Computed values

| Compound | Symmetry | System | Functional | Remark | Result |
|---|---|---|---|---|---|
| gas-phase reaction SeH(OiPr) → Se + iPrOH | - | - | transition-state theory on PBE0-D3(BJ) | not checked against measurements; the products need a change of spin | base-10 logarithm of the high-pressure limiting rate constant (in s⁻¹) at 200 °C -4.9; base-10 logarithm of the high-pressure limiting rate constant (in s⁻¹) at 300 °C -1.7; base-10 logarithm of the high-pressure limiting rate constant (in s⁻¹) at 400 °C 0.5 |
| amorphous InGaZnO4 of low density (5.53 g/cm³) | - | O atom (bonded to 1 In, 1 Ga and 2 Zn; 3.75 Å from the defect) at interstitial H (charge +1; as a hydroxyl; nearest metals Zn at 2.3 Å, Ga at 2.5 Å, In at 2.6 Å, Zn at 2.8 Å and In at 2.9 Å) | r2SCAN | not checked against measurements; a learned potential made the glass; without the cell's charged background, about 0.2 eV higher per unit of positive charge; with the core hole its sign may differ | ΔE_B(O 1s, initial state) with respect to the pristine-film O average 0.26 eV; defect-induced initial-state shift in the O 1s binding energy of the same atom 0.00 eV |
| gaseous InCl3(thf) | - | name: trichloro(tetrahydrofuran)indium | ωB97M-V//ωB97X-D3(BJ) | not checked against measurements | VIE 11.02 eV; IP_ad 9.95 eV; EA_v 0.04 eV; adiabatic EA (anion relaxes to weakly associated fragments) 1.53 eV; VDE (fragmented anion, loosely held together) 3.67 eV |
| an O vacancy with added H near the interface of amorphous SiO2 on amorphous InGaZnO4 | - | 1.3 Å into the amorphous InGaZnO4 from interface 1 | HSE06 | one site in one model; shallow levels aren't counted; the passivant doesn't stay bonded at the defect; includes a wider rearrangement of the stack | stable charge q between the valence and conduction band edges of a-InGaZnO₄ 3 e |
| glassy CaMgSi₂O₆ | - | reaction Si-O + H2O → Si-OH + H-O of one molecule with one Si-O bond, at one 1.91 Å bond picked for a low product, with the attacked Si bonded to 5 O, and the leaving O to 2 Si and 1 Mg at angles of 93° and 138° to the bond | PBE0-D3(BJ) on r2SCAN+rVV10 geometries | the same calculation in r2SCAN+rVV10 missed its lab check on reaction energies; a learned potential made the glass; other bonds change too; the search is unsure in glasses with a metal | E(product) − E(empty glass) − E(free molecule) -1.01 eV |
| reaction Rh(hfac)(CO)2* → Rh(CF3C(O)CC(CF3)O)(CO)2* + H* on Rh(111) | - | hfac: hexafluoroacetylacetonate | optB88-vdW//rev-vdW-DF2 | this method puts whole depositions too far uphill | reaction energy with each species adsorbed separately 0.41 eV |
| (001)Si/SiO₂ structure (model no. 2) | - | Si atom (bonded to 1 O at 1.65 Å and 3 Si at 2.32 to 2.39 Å; 1.7 Å from the defect's centre; 1.2 Å into the Si from the interface) at an O vacancy with added H (charge 0; spin moment 1 μB; 1.1 Å into the Si from the interface) in a stack | r2SCAN ΔSCF on HSE06 geometries | atoms' shifts narrowly missed their lab check; one small model of the interface; the mean of any spin-split line; the passivant doesn't stay bonded at the defect; the frozen core made Si's shifts 12% too large in test molecules | Si 2p chemical shift relative to the same atom in the absence of the defect -0.83 eV |
| H-terminated Si(001)-(2×1) under −3.0% biaxial strain | - | reaction H* + H* → H2(g) (recombinative desorption) at the two atoms of one dimer (Si-H and Si-H), 2.22 nm² cell | ωB97M-V//r2SCAN+rVV10 | not checked against measurements | E_rxn to fully separated products 2.34 eV; ΔE_rxn (adsorbed products, before desorption) 2.24 eV; energy cost of desorbing the gaseous product from the surface 0.10 eV |
| solid Ga(CH2SiMe3)3 (CH2SiMe3 has SMILES C[Si](C)(C)[CH2-]) | - | molecular crystal, space group P-1, 2 formula units per primitive cell, hypothetical packing copied from the In analogue | r2SCAN+rVV10//rev-vdW-DF2 | the same calculation in rev-vdW-DF2 missed its lab check on differences between like compounds | electronic energy change on sublimation (no vibrational terms) 107.8 kJ/mol; Δ_subH at 298 K (approximated by static Δ_subE − 2RT) 102.8 kJ/mol |
| a-SiO₂ (4.1 OH/nm²) | - | bis(ethylcyclopentadienyl)ruthenium adsorbed on a full inhibitor layer of pivalic acid (bound by tBuCOOH + OH* → C5H9O2* + H2O; 2.8 per nm²), less one molecule per cell,, 1.45 nm² cell | optB88-vdW//r2SCAN+rVV10 | not checked against measurements; one patch of a glass that a learned potential made; the slab has a lower form | non-dissociative adsorption energy (negative if bound) -1.29 eV |
| InMg₃ | P6₃/mmc, No. 194 | r2SCAN structure | r2SCAN+SOC | - | ballistic conductance per unit area across the (0001) plane 0.706 ×10¹⁵ S/m²; ballistic conductance per unit area across the (10-10) plane 0.677 ×10¹⁵ S/m²; ballistic conductance per unit area across the (11-20) plane 0.696 ×10¹⁵ S/m²; ballistic conductance per unit area across the (10-11) plane 0.714 ×10¹⁵ S/m² |
| the gas-phase ion-pair formation e⁻ + B(AsH3) → B⁻ + AsH3⁺ + e⁻ | - | - | CCSD(T)//ωB97X-D3(BJ) | not checked against measurements | 0 K thermochemical limit for the reaction 9.62 eV |
| α-quartz GeO₂ | P3₁21, No. 152 | substitutional nitrogen on the oxygen site (N_O), charge 0, spin 1/2, about C1 symmetry, nucleus: O with 2 Ge at 1.74 to 1.75 Å, 2.89 Å from the atom with the most spin | r2SCAN on HSE06 geometries | in a test radical the isotropic part was over 25% off the all-electron value | ¹⁷O isotropic hyperfine coupling constant -6.76 MHz; oxygen-17 anisotropic hyperfine constant b, defined by A∥ = a + 2b -4.77 MHz |
| AlAs | - | substitutional hafnium on the aluminum site (Hf_Al) | r2SCAN with HSE06 band edges + a polaron self-interaction correction | spin-orbit coupling matters here, and is left out; less sure for a partly filled d or f shell; this method missed its lab check | E(+1/0) - E_VBM 1.66 eV; E_CBM - E(+1/0) 0.43 eV |
| bare (110) face of tungsten | - | reaction MoCp2H2 → C10H11Mo* + H* (by C-H scission; MoCp2H2 = bis(cyclopentadienyl)dihydridomolybdenum) at a full inhibitor layer of acetic acid (bound by AcOH → C2H3O2* + ½ H2; 7.4 per nm²), less one molecule per cell,, 1.48 nm² cell | rev-vdW-DF2//r2SCAN+rVV10 | not checked against measurements; a higher saddle may lie on the way | energy of the transition state with respect to the separated reactants 3.15 eV; activation energy from the adsorbed state 3.52 eV |
| InMe3 adsorbed on fluorinated anatase TiO2(101), with 5.2 terminal F and 5.2 bridging F per nm² | - | coverage 0.86 per nm², intact | r2SCAN+rVV10 | the gap nearly closes, so it's sensitive to the cell and method; at best metastable, as a reacted form is lower in r2SCAN+rVV10 | Bader net charge on the adsorbed molecule or its fragments 0.92 e; shift in the local vacuum level above the surface upon adsorption -2.25 eV; modulus of the adsorbate's Hirshfeld-projected spin magnetic moment 0.98 Bohr magnetons |
| gas-phase reaction MoH2Cp2 + cyclo[OSiH2OSiH2OSiH2OSiH2] → MoH(OSiH2OSiH2OSiH2OSiH3)Cp2 | - | second reactant: a molecular model of a siloxane ring of four Si; surface modeled: silica | PBE0-D3(BJ)//ωB97X-D3(BJ) | not checked against measurements | molar reaction enthalpy Δ_rH at T = 298 K 90.5 kJ/mol |
| gaseous MgH2⁺ | - | doublet, in loosely held pieces, cation of: magnesium dihydride | ωB97X-D3(BJ) | - | Hirshfeld charge on Mg 0.89 e; Hirshfeld atomic charge of each H 0.06 e; Hirshfeld spin population on the Mg atom 0.95; Hirshfeld spin on each H 0.03 |
| Ruddlesden-Popper Sr₃Ti₂O₇ with Sr-site Ba substitution (x = 2/2 per formula unit) | - | lowest arrangement found, stress-free, space group I4/mmm, the ideal Ruddlesden-Popper cell's axes a ≤ b, single domain at 0 K and fixed strain | LDA | the same calculation in r2SCAN+rVV10 missed its lab check | b-axis large-signal dielectric constant κ for a ±1 MV/cm field swing 115; ΔP_b from 0 to 1 MV/cm (E ∥ b) 10.07 μC/cm2; energy-storage density W at E = 1 MV/cm (E ∥ b) 4.47 J/cm³ |
| Al₃Pt₂ | P-3m1, No. 164 | platinum vacancy (V_Pt) | r2SCAN + dilute-defect thermodynamics with r2SCAN vibrations | this method missed its lab check on diffusion in compounds | log10 of the equilibrium defect site fraction (per lattice site) at 400 °C, on-stoichiometry -11.9; log₁₀ of the thermal-equilibrium defect concentration per lattice site at 400 °C for an 0.2 at.% Al excess -5.5; log₁₀ of the thermal-equilibrium defect concentration per lattice site at 400 °C for an 0.2 at.% Pt excess -20.1 |
| Zr–Pd pair (neutral atoms, isolated) | - | lowest electronic state found, relative to the separate atoms | scalar-relativistic Hartree-Fock | not checked against measurements | energy relative to the separated atoms at R = 1.3 Å 46.16 eV; energy relative to the separated atoms at R = 1.4 Å 28.77 eV; energy relative to the separated atoms at R = 1.5 Å 17.75 eV; energy relative to the separated atoms at R = 1.6 Å 10.84 eV; energy relative to the separated atoms at R = 1.8 Å 3.840 eV; energy relative to the separated atoms at R = 2 Å 1.193 eV |
| wurtzite Al₀.₆₇Sc₀.₃₃N alloyed with Ga at 8.33% of the cation sites | - | stress-free, one quasi-random Al28Sc16Ga4N48 cell, single domain | PBEsol | not checked against measurements | stress-form piezoelectric constant (e33) 2.58 C/m²; stress-form piezoelectric constant (e31) -0.75 C/m²; stress-form piezoelectric constant (e15) -0.26 C/m²; piezoelectric stress constant e31,f of a clamped thin film -2.53 C/m² |
| Al(CH3)F2 adsorbed on Mo(321) | - | - | optB88-vdW//rev-vdW-DF2 | the same calculation in rev-vdW-DF2 missed its lab check | chemisorption or physisorption energy (negative if bound) -2.41 eV; formation energy referenced to solid Al and gas-phase CH₄, HF and H₂ -4.75 eV |
| amorphous indium gallium zinc oxide with an atomic ratio of In:Ga:Zn = 5:1:3 | - | O atom (neighbours In at 2.05 Å (which has 5 O), In at 2.10 Å (6 O), In at 2.12 Å (6 O)), defect-free, quenched sample 3, 1 eV broadening, energy scale calibrated to ZnO's measured peak | r2SCAN with a full core hole | not checked against measurements; a learned potential made the glass | cross section at the 1st of 3 maxima in the O K-edge NEXAFS spectrum 0.93 Mb; σ_abs at O K-edge peak 2 of 3 0.80 Mb; oxygen K-edge X-ray absorption cross section at peak 3 of 3 0.68 Mb |
| InP | - | substitutional cobalt on the indium site (Co_In), charge -1, 3 unpaired electrons | HSE06 | - | nearest-neighbor Co–P distance (4 P atoms) 2.40 Å; Co–P bond-stretching stiffness for each of the 4 P atoms closest to Co 4.2 eV/Å² |
| Ru(PhEt)(chd) adsorbed on Ru(10-15) | - | PhEt: ethylbenzene, chd: 1,3-cyclohexadiene | optB88-vdW//rev-vdW-DF2 | the same calculation in rev-vdW-DF2 missed its lab check; a bond is so stretched that an adsorbate may be little more than its pieces; some starts fell apart, so it may be short-lived | chemisorption or physisorption energy (negative if bound) -5.38 eV; E_f [reference phases: Ru(s), CH₄(g), H₂(g)] 9.43 eV |
| bare (001) surface of C54-TiSi₂ | - | C atom (bonded to H and 2 C; one of 4 alike) of intact adsorbed RuCp2, coverage 0.64 per nm² | PBEsol ΔSCF on r2SCAN+rVV10 geometries | not checked against measurements; the thin slab distorts; the surface is metastable, as it has a lower form; partly dissociated, with a bond stretched by over 18%; a charge-transfer final state, so the main line may lie higher | work-function-corrected C 1s BE shift (adsorbate-free surface Φ added) relative to C bonded to H, 2 C and Ru in gas-phase Ru(C5H5)2 -2.17 eV |
| non-crystalline HfO₂ confined between the (001) faces of two Ti₃AlC electrodes | - | Al on Ti's site (in the electrode's outer plane; nearest its centre are Al at 0.0 Å, O at 1.9 Å and C at 2.1 Å) in a stack | PBEsol on r2SCAN geometries | atoms' shifts narrowly missed their lab check; one small model of the interface; the stack's own moments are left out | initial-state contribution to the defect-induced O 1s binding-energy shift of an atom 3.8 Å from the defect's center 0.02 eV |
| S→Al substitution (S in place of Al) at the Σ3 (111)[1-10] symmetric tilt GB in CsCl-structure IrAl | - | one solute atom per 0.62 nm² | r2SCAN | not checked against measurements | E_seg,min (from a substitutional site in bulk IrAl, negative if bound) -2.22 eV |
| AsGa | - | iridium at an interstitial site (Irᵢ), net spin 2 μB at charge +1 and 1 μB at charge 0, in a metastable form at charge +1 | r2SCAN | the spin is unsure; such values missed their lab check | effective phonon energy at charge +1, +1/0 configuration coordinate 9 meV; relaxation energy in charge state 0, from the equilibrium geometry of charge state +1 0.22 eV; Huang–Rhys factor for lattice relaxation after the charge-state change +1 → 0, evaluated in charge state 0 19; effective phonon energy at charge 0, +1/0 configuration coordinate 11 meV; emission bandwidth at 0 K for electron capture by a center of charge +1 0.08 eV |
| TiO₂:Zr (rutile, 1 Zr_Ti in 8 f.u.) | - | stress-free, space group C2/m, the ideal rutile cell's axes a ≤ b | r2SCAN+rVV10 | not checked against measurements; from finite fields, so perhaps 2-3% low | high-frequency dielectric constant along a 5.92; electronic dielectric constant ε_∞ along b 5.92; optical-frequency dielectric constant for E ∥ c 7.10 |
| He–Y pair (neutral atoms, isolated) | - | lowest electronic state found, spin-unrestricted | scalar-relativistic LDA | unlike r2SCAN's | N_α − N_β at R = 0.1 Å 3; N_α − N_β at R = 0.125 Å 3; N_α − N_β at R = 0.2 Å 3; N_α − N_β at R = 0.25 Å 3; N_α − N_β at R = 0.7 Å 1; N_α − N_β at R = 0.8 Å 1 |